Calculated properties

orthorhombic Nb6WIr (Amm2, #38) by r²SCAN => spectral width of the indefinite-permittivity range 0.00 eV, average interband dielectric loss factor ε″ over the 800–2500 nm band 68
rhombohedral BaCaPdAl (R3m, #160) by r2SCAN+rVV10 => spectral width of the indefinite-permittivity range 0.00 eV, average interband dielectric loss factor ε″ over the 800–2500 nm band 32
AgGaAl2 (C2/c) by r²SCAN => spectral width of the indefinite-permittivity range 0.00 eV, average interband dielectric loss factor ε″ over the 800–2500 nm band 63
monoclinic LaIr2Sn2 (P2_1/m, #11) by r²SCAN => spectral width of the indefinite-permittivity range 0.00 eV, average interband dielectric loss factor ε″ over the 800–2500 nm band 37
tetragonal Sc2AgGa2 (P4/mbm, #127) by r²SCAN => spectral width of the indefinite-permittivity range 0.00 eV, average interband dielectric loss factor ε″ over the 800–2500 nm band 32
monoclinic Zr8C4N3 (C2/m, #12) by r²SCAN => spectral width of the indefinite-permittivity range 0.00 eV, average interband dielectric loss factor ε″ over the 800–2500 nm band 27
orthorhombic Ca6PtAu (Amm2, #38) by r²SCAN => spectral width of the indefinite-permittivity range 0.00 eV, average interband dielectric loss factor ε″ over the 800–2500 nm band 32
La5Pd (Cmmm) by r²SCAN => spectral width of the indefinite-permittivity range 0.00 eV, average interband dielectric loss factor ε″ over the 800–2500 nm band 56
orthorhombic Li4P3 (Pnma, #62) by r²SCAN => spectral width of the indefinite-permittivity range 1.06 eV, average interband dielectric loss factor ε″ over the 800–2500 nm band 2.2
trigonal LaMgPd2Si2 (P-3m1, #164) by r²SCAN => spectral width of the indefinite-permittivity range 0.00 eV, average interband dielectric loss factor ε″ over the 800–2500 nm band 24
tetragonal Au5Zn4In (P4/mmm, #123) by r²SCAN => spectral width of the indefinite-permittivity range 0.00 eV, average interband dielectric loss factor ε″ over the 800–2500 nm band 33
monoclinic CaLa2YS4 (P2/m, #10) by r²SCAN => spectral width of the indefinite-permittivity range 0.00 eV, average interband dielectric loss factor ε″ over the 800–2500 nm band 10